Computed values

interface of Zn$_{0.5}$Cd$_{0.5}$S$_{0.6875}$Se$_{0.3125}$ with Zn$_{0.125}$Cd$_{0.0625}$Mg$_{0.8125}$S, coherently strained to (001)-oriented GaAs
functional: HSE06 + SOC
CBM of the second layer relative to the first layer: 0.844 eV
VBM of the first layer relative to the second layer: 0.994 eV
calculated band gap E$_{g}$ of the first layer: 2.234 eV
calculated band gap E$_{g}$ of the second layer: 4.072 eV

film of GaSe(0001) (P6$_{3}$/mmc) on rhombohedral IrF$_{3}$(0001)
functional: r2SCAN+rVV10
work of separation per unit area: 0.58 J/m²
minimum interfacial distance: 2.41 Å
interface dipole Δ: -2.43 eV

C_N at the Al$_{0.25}$Ga$_{0.75}$N/GaN(0001) interface, 2.85 x 10^14 cm^-2
functional: HSE06
energy at the N site in bulk GaN relative to the main interface site: 0.01 eV
relative energy for N-site substitution in the fourth GaN atomic layer (main interface site = 0): 0.00 eV
energy at the N site in the second atomic layer of GaN relative to the main interface site: 0.01 eV
energy at the N site in bulk Al$_{0.25}$Ga$_{0.75}$N relative to the main interface site: 0.32 eV

interfacial Ni occupying the Ti site in the C54-TiSi$_{2}$(010)/Si(001) contact, 1.35 x 10^14 cm^-2
functional: HSE06
remark: another sort of site lies lower; an idealized interface; the same calculation in r2SCAN failed its lab check
n-type Schottky barrier height: 0.51 eV
Schottky barrier height for holes: 0.64 eV

Fm-3m ZrO2(111) on monolayer ZrS2
functional: r2SCAN+rVV10
remark: an idealized interface; this method failed its lab check
reciprocal of the frozen-ion interface capacitance per unit area: 6.3 m²/F
frozen-ion interfacial contribution to the equivalent oxide thickness: 2.2 Å

rhombohedral TlBiS$_{2}$(0001) with a C49 ZrSi$_{2}$(021) overlayer
functional: r2SCAN+rVV10 with HSE06 band edges
remark: this method failed a lab check: a barrier's change between two metals on one substrate
Schottky barrier to the valence band: 0.35 eV

cubic SrN$_{2}$O$_{6}$(111) with a hexagonal Pd$_{2}$Si(0001) overlayer
functional: r2SCAN+rVV10 with HSE06 band edges
remark: this method failed a lab check: a barrier's change between two metals on one substrate
Schottky barrier to the conduction band: 0.72 eV
Schottky barrier to the valence band: 5.06 eV

TiSi/4H-SiC(0001) metal-semiconductor junction
functional: r²SCAN
γ$_{int}$: 1.89 J/m²

CaGe/ZnSe(001) metal-semiconductor junction
functional: r²SCAN
γ$_{int}$: -1.17 J/m²

Si0.125Ge0.875/Si0.78125Ge0.15625Sn0.0625 on Si0.25Ge0.75(001)
functional: HSE06 + SOC
CBM of the second layer relative to the first layer: -0.480 eV
VBM of the first layer relative to the second layer: 0.405 eV
calculated band gap E$_{g}$ of the first layer: 0.856 eV
calculated band gap E$_{g}$ of the second layer: 0.782 eV

1L-WSe$_{2}$ covered by Al$_{0.8}$Er$_{0.2}$O$_{1.5}$
functional: dielectric-dependent PBE0
remark: a learned potential made the glass; this method failed its lab check; 4f levels left out
calculated E$_{g}$,ins: 6.829 eV

film of fcc Rh(111) on rhombohedral AlF$_{3}$(0001)
functional: r2SCAN+rVV10
remark: this method failed a lab check: work of separation
work of separation per unit area: 0.69 J/m²